Simulation summary

* bare Ir(111), band of the bend of CH bonded to two C and Ru (mixed with the C-C stretch of CH bonded to two C and Ru; twist of CH2 bonded to two C; the 2nd highest in wavenumber of 5 such; 4 modes per cell) at the reacting site after the step Ru(EtCp)2 → C14H17Ru* + H* (Ru(EtCp)2 dissociates at a C-H bond of an ethyl's CH3), 1.0 nm² cell: DFT (PBEsol) (remark: not checked against measurements; the product may have lower forms) out-of-plane IR intensity per cell 0.8 km/mol